[r2SCAN+U] CoNa2O3 in Cmc21: largest altermagnetic splitting between spin-up and spin-down bands = 0.15 eV, average AM spin splitting = 0.031 eV, energy gain of the most stable altermagnetic configuration over the lowest non-altermagnetic one = 0.0 meV per magnetic atom
[r2SCAN] lithium iron nitride (Li3FeN2) in I-42d: largest altermagnetic splitting between spin-up and spin-down bands = 0.25 eV, average AM spin splitting = 0.047 eV, energy gain of the most stable altermagnetic configuration over the lowest non-altermagnetic one = 127.3 meV per magnetic atom
[r2SCAN+U] copper metaborate (CuB2O4) in I41/amd: largest altermagnetic splitting between spin-up and spin-down bands = 0.19 eV, average AM spin splitting = 0.034 eV, energy gain of the most stable altermagnetic configuration over the lowest non-altermagnetic one = 12.5 meV per magnetic atom
[r2SCAN] CuO2Pb in Imma: largest altermagnetic splitting between spin-up and spin-down bands = 0.21 eV, average AM spin splitting = 0.040 eV, energy gain of the most stable altermagnetic configuration over the lowest non-altermagnetic one = 13.9 meV per magnetic atom
[r2SCAN+U] Co2O5P in C2/c: largest altermagnetic splitting between spin-up and spin-down bands = 0.47 eV, average AM spin splitting = 0.082 eV, energy gain of the most stable altermagnetic configuration over the lowest non-altermagnetic one = 115.5 meV per magnetic atom
[r2SCAN+U] nickel oxide (NiO) in P63/mmc: largest altermagnetic splitting between spin-up and spin-down bands = 0.15 eV, average AM spin splitting = 0.020 eV, energy gain of the most stable altermagnetic configuration over the lowest non-altermagnetic one = 11.2 meV per magnetic atom
[r2SCAN+U] Ni4O8RhTa in Immm: largest altermagnetic splitting between spin-up and spin-down bands = 0.22 eV, average AM spin splitting = 0.033 eV, energy gain of the most stable altermagnetic configuration over the lowest non-altermagnetic one = 22.9 meV per magnetic atom
[r2SCAN] Ca2NbO7Ru in Ima2: largest altermagnetic splitting between spin-up and spin-down bands = 0.27 eV, average AM spin splitting = 0.044 eV, energy gain of the most stable altermagnetic configuration over the lowest non-altermagnetic one = 4.9 meV per magnetic atom
[r2SCAN+U] GeO5V2 in Fddd: largest altermagnetic splitting between spin-up and spin-down bands = 0.19 eV, average AM spin splitting = 0.047 eV, energy gain of the most stable altermagnetic configuration over the lowest non-altermagnetic one = 0.5 meV per magnetic atom
[r2SCAN] Ca2FeLaNb2NiO12Sr in Cc: largest altermagnetic splitting between spin-up and spin-down bands = 0.19 eV, average AM spin splitting = 0.024 eV, energy gain of the most stable altermagnetic configuration over the lowest non-altermagnetic one = 10.4 meV per magnetic atom
[r2SCAN] MnSe2Zn in I-42d: largest altermagnetic splitting between spin-up and spin-down bands = 0.22 eV, average AM spin splitting = 0.025 eV, energy gain of the most stable altermagnetic configuration over the lowest non-altermagnetic one = 16.6 meV per magnetic atom
[r2SCAN+U] alpha-copper pyrovanadate: largest altermagnetic splitting between spin-up and spin-down bands = 0.11 eV, average AM spin splitting = 0.015 eV, energy gain of the most stable altermagnetic configuration over the lowest non-altermagnetic one = 2.2 meV per magnetic atom